Task: estimate the r2SCAN+rVV10 result for cubic TlLa$_{3}$ (#221) (remark: the magnetic order is undecided).
Answer: net magnetization 0.23 μB/atom

Q: What does r2SCAN+rVV10 give for rhombohedral BiI$_{3}$?
A: The D$_{calc}$ is 5.70 g/cm³, the energy above the lowest-energy combination of other phases is -146 meV atom⁻¹ and the atomisation energy per atom is 2.24 eV atom⁻¹.
In experiments on it, the density is 5.778 g/cm³ (trigonal, D0_5 type) and the cohesive energy is 1.62 eV per atom (heats of formation).

Task: estimate the DFT (r2SCAN) result for CoNi (R-3m).
Answer: net magnetization 1.27 μB/atom
Measurements on CoNi (Fm-3m) find a saturation moment per atom of 1.2 μB (extrapolated to 0 K and infinite field, magnetic induction).

Q: What does DFT (r2SCAN) give for cubic Nb$_{4}$BaK$_{3}$O$_{12}$ (#229)?
A: The current spin polarisation (positive for majority spin) is 0.00 %, the lowest Drude plasma frequency in any crystal direction is 2.87 eV, the maximum plasma frequency over all directions is 2.87 eV, the bulk resistivity times mean free path, ρ$_{0λ}$ is 31.2 10⁻¹⁶ Ω m², the ρλ along the best axis is 31.2 10⁻¹⁶ Ω m² and the resistivity × electron MFP, worst axis is 31.2 10⁻¹⁶ Ω m².

Task: estimate the r2SCANh result for trigonal Bi$_{2}$CdYBaLi$_{5}$Sb$_{2}$ (#156).
Answer: theoretical direct gap E$_{g}$^dir 0.84 eV, D$_{calc}$ 5.70 g/cm³ and energy above the lowest-energy combination of other phases 30 meV atom⁻¹

Q: What does r2SCAN+rVV10 give for orthorhombic Ga$_{4}$Zn$_{3}$CuBa$_{16}$N$_{16}$(011) surface (#47)?
A: The E$_{surf}$ is 0.73 J m-2.

Task: estimate the hybrid DFT (HSE06) result for rhombohedral WSc$_{6}$O$_{12}$ (#148).
Answer: theoretical band gap 4.68 eV

Task: estimate the HSE06 with spin-orbit coupling where it matters, over all directions result for orthorhombic SnAlBeP$_{3}$ (#44).
Answer: m$_{e}$* 0.36 m₀

Task: estimate the Boltzmann equation in r2SCAN+rVV10 result for tetragonal SnMgN$_{2}$ (#115) (temperature: 300).
Answer: r²SCAN+rVV10 κ$_{l}$,avg at T = 300 K 82.1 W/m·K, lowest directional κ$_{L}$ at 300 K (r2SCAN, phonon BTE) 56.24 W/m·K, ratio of largest to smallest principal lattice thermal conductivity at 300 K from the phonon Boltzmann equation at the r²SCAN level 1.69, average phonon linewidth-to-frequency ratio at 300 K from the Boltzmann transport equation with r2SCAN 0.30 % and coherence fraction κ$_{C}$/(κ$_{P}$ + κ$_{C}$) at 300 K from r2SCAN BTE calculations 0.13 %

Q: What does r2SCAN+DMFT at 600 K with a fixed double counting, paramagnetic, with an assumed rate for phonons give for orthorhombic NiCo$_{2}$Fe$_{3}$Si$_{2}$ (#38)?
A: The dc resistivity ρ at T = 600 K (DMFT) is 109 micro-ohm cm.

Q: What does Eliashberg theory (on r2SCAN's linear response, with PBEsol's spin-orbit correction) give for rhombohedral Ta$_{3}$TiC$_{2}$N$_{2}$ (#166) (spin-orbit: if heavy)?
A: The superconducting T$_{c}$ within the isotropic approximation to Eliashberg theory is 22.3 K, the r2SCAN superconducting critical temperature from the anisotropic Eliashberg equations with any spin–orbit coupling (SOC) correction applied is 22.2 K, the EPC constant λ is 1.64, the logarithmic moment ω$_{log}$ of the Eliashberg spectral function at the r2SCAN level, after any spin-orbit correction is 16.2 meV, the Sommerfeld coefficient γ (r2SCAN, SOC-corrected where applicable) is 18.21 mJ/(mol K²) and the clean-limit London penetration depth (r2SCAN, with any spin-orbit correction) is 42 nm.

Task: estimate the HSEsol result for monoclinic NbYO$_{4}$.
Answer: static k value 18.7

Task: estimate the DD-r2SCANH with spin-orbit coupling result for defect chalcopyrite HgGa2S4 (I-4).
Answer: theoretical band gap 3.05 eV
Measurements on it find a band gap of 2.84 eV (single crystal, photoelectric measurements).

Task: estimate the DFT (r2SCAN) result for triclinic FeHg$_{3}$O$_{6}$ (#2).
Answer: ΔH$_{f}$ -0.60 eV atom⁻¹

Task: estimate the r2SCAN+rVV10 result for Si2(CN2)N2 (P21).
Answer: net magnetization 0.00 μB/atom

Q: What does r2SCANh give for tetragonal SrBeC$_{2}$N$_{4}$ (#140)?
A: The ΔH$_{f}$ is -0.76 eV atom⁻¹.